First-principles data

Within transition-state theory on optB88-vdW//r2SCAN+rVV10, the reaction O-H* + HfI4 → O-HfI3* + HI at a full inhibitor layer of bis(dimethylamino)dimethylsilane (bound by SiMe2(NMe2)2 + H* → SiC4H12N* + C2H7N; 2.1 per nm²), less one molecule per cell, on amorphous SiO2 with 4.1 OH per nm² (1.45 nm² cell, gas at 10 Pa) (remark: not checked against measurements; an unconfirmed saddle; one patch of a glass that a learned potential made; the reference layer relaxed to a lower form; the separated products may be too high; the slab has a lower form; with estimated vibrations) is found to have a log10 of the site-normalized net reaction rate in s⁻¹ at 150 °C, with competing channels neglected of 3.4, a log10 of the site-normalized net reaction rate in s⁻¹ at 250 °C, with competing channels neglected of 2.6 and a log10 of the site-normalized net reaction rate in s⁻¹ at 350 °C, with competing channels neglected of 1.9.
Within transition-state theory on HSE06-D3(BJ)//r2SCAN+rVV10, the reaction NH2* + Si(OH)(OtBu)3 → C12H27O4Si* + NH3 (Si(OH)(OtBu)3 = tris(tert-butoxy)(hydroxy)silane) on amorphous Si3N4 with 4.3×10¹⁴ cm⁻² NH2 and 4.3×10¹⁴ cm⁻² NH (10 Pa gas pressure, 1.16 nm² cell) (remark: r2SCAN+rVV10 missed its lab check on sticking probabilities; a lower path may exist; crowded by its periodic images; its edge-sharing tetrahedra may be unusually reactive; one patch of a glass that a learned potential made; the slab has a lower form; with estimated vibrations) is found to have a log10 of the site-normalized net reaction rate in s⁻¹ at 150 °C, with competing channels neglected of -4.3, a log10 of the site-normalized net reaction rate in s⁻¹ at 250 °C, with competing channels neglected of -2.5, a log10 of the site-normalized net reaction rate in s⁻¹ at 350 °C, with competing channels neglected of -2.8 and a log10 of the site-normalized net reaction rate in s⁻¹ at 450 °C, with competing channels neglected of -3.0.